Computed values

Formula  Symmetry  System  Method  Remark  Result
Cd7Se6Te  No. 119  P_Se (site 2 of 3), site fraction 1/12  DFT-r2SCAN  doubtful  net spin moment of the cell 0.408 μB; largest spin moment on one atom 0.162 μB
Ba3Ti2PbO9  No. 38  neutral Pb_i, 30-atom host supercell  WC  doubtful  net spin moment of the cell 0.491 μB; largest spin moment on one atom 0.253 μB
Y2Fe3Al  No. 166  neutral Fe_Al, 24-atom host supercell  DFT-PBEsol  doubtful  net spin moment of the cell 17.47 μB
perovskite LaNiO3  No. 167  Ru_Ni, 12.5% Ru-doped  DFT-HSE06  -  net spin moment of the cell 12 μB; largest spin moment on one atom 1.840 μB
Mg3CdZn2S6  No. 160  neutral V_Mg (site 2 of 3), 48-atom host supercell  DFT-PBEsol  doubtful: the moment doesn't fit the electron count, so bands are partly filled on this k-mesh  net spin moment of the cell 1.556 μB; largest spin moment on one atom 0.284 μB
Cd2Mn3O8  No. 12  N_O (site 1 of 3), site fraction 1/16  r2SCAN+rVV10  not the ground state; doubtful  net spin moment of the cell 17 μB; largest spin moment on one atom 2.680 μB
Ba2GeAs2  No. 14  In_Ge, site fraction 1/8  N12  -  net spin moment of the cell 0.929 μB; largest spin moment on one atom 0.068 μB
ZnTiN2  No. 122  neutral V_Ti, 40-atom host supercell  DFT-r2SCAN  -  net spin moment of the cell 4 μB; largest spin moment on one atom 0.641 μB
scheelite-type YVO4  I41/a  Li substituting for V, 1 in 8  DFT-PBEsol  -  net spin moment of the cell 4 μB; largest spin moment on one atom 0.677 μB
1T-ZrTe2  No. 164  Re_Zr, site fraction 1/9  r2SCAN+rVV10  doubtful  net spin moment of the cell 2.242 μB
PdFeCl4  No. 82  Al_Fe, site fraction 1/4  TM  -  net spin moment of the cell 11 μB; largest spin moment on one atom 3.503 μB
LaHfNO2  No. 24  C_N, site fraction 1/6  r2SCAN+D3(BJ)-ATM  -  net spin moment of the cell 1 μB; largest spin moment on one atom 0.488 μB
chalcopyrite-type CuPN2  -  Bi_Cu, site fraction 1/8  DFT-PBEsol  -  net spin moment of the cell 0.076 μB; largest spin moment on one atom 0.017 μB
MnPt3O8  -  neutral V_O (next to 3 Pt) in a sheet, 36-atom host supercell  DFT-PBEsol  not the ground state  net spin moment of the cell 9 μB; largest spin moment on one atom 2.594 μB
ThS2  No. 225  neutral V_Th, 48-atom host supercell  N12  doubtful: the moment doesn't fit the electron count, so bands are partly filled on this k-mesh  net spin moment of the cell 3.551 μB; largest spin moment on one atom 0.210 μB
SrBi2S4  No. 63  As_S (next to 4 Bi), site fraction 1/16  DFT-PBEsol  doubtful: it relaxed to a cell whose proportions differ from the given one's by over 8%  net spin moment of the cell 1 μB; largest spin moment on one atom 0.484 μB
InCrS3  -  neutral Cr_In in a sheet, 20-atom host supercell  r2SCAN+rVV10  -  net spin moment of the cell 15 μB; largest spin moment on one atom 2.936 μB
Li2InAlSe4  No. 121  Pb_In, site fraction 1/4  r2SCAN+rVV10  doubtful  net spin moment of the cell 0.067 μB; largest spin moment on one atom 0.009 μB
ScGa4Al3N8  No. 8  Zn_Ga (site 4 of 4), site fraction 1/8  r2SCAN+rVV10  doubtful  net spin moment of the cell 0.125 μB; largest spin moment on one atom 0.042 μB
NbVO5  No. 62  Mn_V, site fraction 1/4  DFT-r2SCAN  -  net spin moment of the cell 2 μB; largest spin moment on one atom 1.429 μB
Ba3SiCl2  No. 71  neutral V_Cl, 30-atom host supercell  r2SCAN+rVV10  doubtful: the moment doesn't fit the electron count, so bands are partly filled on this k-mesh  net spin moment of the cell 1.108 μB; largest spin moment on one atom 0.031 μB
9R-BaRuO3  R-3m  Co substituting for Ru (site 1 of 2), 16.7% Co  HISS  -  net spin moment of the cell 1 μB; largest spin moment on one atom 1.853 μB
K4BaU3O12  No. 229  Pu_U, site fraction 1/6  DFT-r2SCAN  -  net spin moment of the cell 2 μB; largest spin moment on one atom 1.876 μB
ICl  No. 63  Se_I, site fraction 1/16  optPBE-vdW  -  net spin moment of the cell 0.999 μB; largest spin moment on one atom 0.481 μB
orthorhombic LaYO3  -  Sr_Y, site fraction 1/8  DFT-HSE06  -  net spin moment of the cell 1 μB
spinel ZnGa2O4  No. 227  Rh_Zn, 12.5% Rh-doped  TASK  -  net spin moment of the cell 2.999 μB; largest spin moment on one atom 2.272 μB
Rb3LaCl6  R-3  Se substituting for Cl, 1 in 18  DFT-PBEsol  -  net spin moment of the cell 1 μB; largest spin moment on one atom 0.674 μB
Sr2H3B5O11  C2  neutral B interstitial, 42-atom cell  r2SCAN+D3(BJ)  -  net spin moment of the cell 1 μB; largest spin moment on one atom 0.174 μB
CdZn5S2Se4  No. 1  Ag_Zn (site 5 of 5), site fraction 1/10  DFT-PBEsol  doubtful  net spin moment of the cell 0.050 μB; largest spin moment on one atom 0.009 μB
MgCd2S3  No. 156  Bi_S (site 1 of 6), site fraction 1/18  revTPSS  -  net spin moment of the cell 1 μB; largest spin moment on one atom 0.479 μB
Sr2B2S5  No. 1  P_S (site 5 of 5), site fraction 1/20  BEEF-vdW  -  net spin moment of the cell 1 μB; largest spin moment on one atom 0.337 μB
Pb8S3Se4Te  No. 123  Cl_Se (site 2 of 2), site fraction 1/8  DFT-PBEsol  doubtful  net spin moment of the cell 0.113 μB; largest spin moment on one atom 0.015 μB